Calculated properties

We ran GGA-PBE on AgCuO₈Sr₄ in C2/m (-3% biaxial strain parallel to (001)) (remark: doubtful) and found that its density of electronic states g(E) within roughly 0.4 eV on either side of the Fermi level is 0.320 states/eV per atom.

When InAg2AsO4 in I-42m is calculated with SevenNet-l3i5 (machine-learned potential), the formation energy from the elements is -0.72 eV per atom.

We ran r²SCAN on CrF₁₂Na₄Pt in R3̄m and found that its highest spin magnetic moment among all atomic sites is 1.687 μ_B.

We ran SevenNet-0 (machine-learned potential) on Mg₄O₈SiSn in F4̄3m and found that its Hill-averaged shear modulus GH is 71.35 GPa, its aggregate Young's modulus Y (VRH) is 183.6 GPa, its second-order elastic constant C11 is 215.6 GPa, its second-order elastic constant C12 is 107.7 GPa, its second-order elastic constant C44 is 85.99 GPa and its Hill-averaged Poisson ratio is 0.287.

We ran PBEsol+D3(BJ) on HgZn5Se6 in Pm (+2% biaxial strain in the (001) plane) and found that its computed direct band gap is 0.548 eV.

When Li4BaN2 in I41/amd is calculated with LAK, the computed direct band gap is 1.528 eV.

We ran rev-vdW-DF2 on a sheet of Bi3SbTe6 (+0.5% uniaxial strain along a shortest lattice vector) (remark: doubtful) and found that its electron affinity χ is 4.61 eV.

When TaNbCN in R3m (+2% biaxial strain in the (10-10) plane) is calculated with GGA-PBEsol, the density of electronic states g(E) within roughly 0.2 eV on either side of the Fermi level is 0.298 states/eV per atom, the average Fermi velocity is 7.621 10⁵ m/s, the strain energy is 15.86 meV atom⁻¹ and the mean in-plane stress (negative in compression) is 11.42 GPa.

When HgZnO2 in P3m1 (on the lattice of CdZnO2) is calculated with GGA-PBEsol, the ⟨dNN⟩ is 1.994 angstrom and the average Hg-site bond length (4 nearest neighbors) is 2.211 angstrom.

We ran r²SCAN on rock-salt SnP in Fm-3m (remark: doubtful) and found that its average Fermi velocity is 14.18 10⁵ m/s.

We ran r2SCAN+rVV10 on GeO₄Zn₃ in R3m (+1% biaxial strain parallel to (0001)) and found that its out-of-plane strain ε⊥ for the (0001) orientation is -0.797 %.

We ran LDA on cinnabar mercuric telluride (remark: doubtful: it relaxed to a cell whose proportions differ from the given one's by over 8%) and found that its lowest zone-centre optic mode frequency (negative when imaginary) is 43.64 1/cm.